compound & symmetry & case & method & remark & result & experiment \\
\hline
Nb4Te3 & R-3m, rhombohedral & - & GGA-PBE & doubtful: it includes the strain energy of another functional's geometry & ΔEf 0.15 eV per atom & - \\
cadmium titanate (CdTiO3) & R3c, rhombohedral & - & GGA-PBEsol & - & density 6.173 g cm⁻³; ⟨dNN⟩ 1.942 Å; unit cell dimension a 5.336 Å; lattice parameter c 13.63 Å; minimum Cd–neighbor distance d_min 2.210 Å & CdTiO3 (orthorhombic, Pnma): density 6.5 g/cm³ (298 K) \\
LiCaSn & P63/mmc & - & GGA-PBEsol & - & ΔEf -0.45 eV per atom & - \\
SrAg2Hg & Cmcm, orthorhombic & +1.2% [001] uniaxial strain & r²SCAN+SOC & - & theoretical bandgap energy 0.00 eV & - \\
CoCuAl5 & Cm, monoclinic & +2.4% [010] uniaxial strain & LDA & - & volume per atom 13.8 Å^3/atom & - \\
MgZn3O4 & Pmm2, orthorhombic & - & GGA-PBEsol & doubtful & direction-averaged optical dielectric constant 4.473; orientationally averaged refractive index in the long-wavelength limit 2.115 & - \\
Hf3Ti3CN5 & P2/m, monoclinic & - & PET-MAD-S 1.6 (machine-learned potential) & - & lowest Γ-point phonon frequency excluding acoustic modes (imaginary reported as negative) 105.2 1/cm & - \\
BaSrNiAsO6 & F-43m, cubic & - & GGA-PBEsol & - & volume per atom 11.6 Å^3/atom & - \\
HfNbN2 & P-6m2, hexagonal & - & GGA-PBEsol & - & ΔEf -1.61 eV per atom & - \\
SnSiO4 & R-3m, rhombohedral & - & GGA-PBEsol & doubtful: it includes the strain energy of another functional's geometry & ΔEf -1.79 eV per atom & - \\
LiPdGaF6 & P-31c, trigonal & +2% biaxial strain parallel to (0001) & GGA-PBEsol & - & theoretical bandgap energy 0.00 eV & - \\
Cu2SnGeO6 & R3 & at 4 GPa & GGA-PBEsol & - & magnetic moment 0.20 μB per atom & - \\
Sr4MgCr3O10 & I-4m2, tetragonal & - & GGA-PBEsol & - & near-Fermi-level density of states (DOS, window half-width ≈ 0.4 eV) 0.330 states/eV per atom; spin polarisation near the Fermi level 93.29 % & - \\
SrCaRu2O6 & I-42m, tetragonal & +1.5% biaxial strain parallel to (100) & GGA-PBE & - & theoretical bandgap energy 0.00 eV & - \\
HgCdSeTe & Pmm2, orthorhombic & - & Stillinger-Weber (force field) & - & volume per atom 30.8 Å^3/atom & - \\
Ba2MgF6 & P-3m1 & - & GGA-PBE & - & ΔEf -3.60 eV per atom & - \\
AgTlTe & Pnma, orthorhombic & - & TASK & doubtful & electron band mass 0.24 mₑ & - \\
Al2ScN3 & P3m1 & - & r²SCAN & without LO-TO splitting & top zone-centre optical mode 831 1/cm & - \\
CdSeO4 & Cmcm & - & r²SCAN & without LO-TO splitting & top zone-centre optical mode 933 1/cm & - \\
Ge4SeTe3 & C2/m, monoclinic & - & LDA & - & volume per atom 24.3 Å^3/atom & - \\
CoNiPBr & P3m1 & - & revPBE & - & volume per atom 18.7 Å^3/atom & - \\
ZrTi3Si4 & Pm, monoclinic & +3.6% biaxial strain parallel to (001) & r²SCAN & - & near-Fermi-level density of states (DOS, window half-width ≈ 0.2 eV) 0.289 states/eV per atom & - \\
Cu2PbZrSe4 & Pm, monoclinic & - & PET-OMat-S (machine-learned potential) & - & volume per atom 23.2 Å^3/atom & - \\
Hf2GeSiO8 & Cmm2 & +5.4% shear strain between [001] and [100] & HSE06@PBE & - & theoretical bandgap energy 4.66 eV & - \\
Na2Zn2CSe & P4mm & +3% uniaxial strain along [110] & PET-OMat-S (machine-learned potential) & - & volume per atom 18.6 Å^3/atom & - \\
cubic perovskite cesium lead fluoride & - & +0.5% [111] uniaxial strain & HSE06@PBE & - & theoretical direct gap Eg,dir 3.309 eV & - \\
Lu4IrCuZn2 & R-3m, rhombohedral & - & PET-MAD-S 1.6 (machine-learned potential) & - & volume per atom 19.5 Å^3/atom & - \\
silica (SiO2) & I4_1/amd, tetragonal & - & GGA-PBE & - & theoretical bandgap energy 5.78 eV & SiO2 (amorphous, fused silica): band gap 9.0 eV (298 K) \\
Sn4Ge2SeTe5 & P3m1, trigonal & -1.5% biaxial strain parallel to (0001) & SevenNet-0 (machine-learned potential) & - & volume per atom 30.4 Å^3/atom & - \\
MoWS4 & - & 2D sheet, uniaxial ΔL/L0 = +4.5% along the in-plane direction orthogonal to a shortest lattice vector & GGA-PBE & - & theoretical direct gap Eg,dir 1.506 eV & - \\
As4P3Cl3 & Pc, monoclinic & - & PBEsol+D3 & - & electron band mass 0.52 mₑ & - \\
K2PtC2 & P-3m1, trigonal & [11-20]–[1-100] shear strain: +1.8% & SCAN & - & energy relative to the unstrained structure 0.222 meV/atom; stress in shear 0.210 GPa & - \\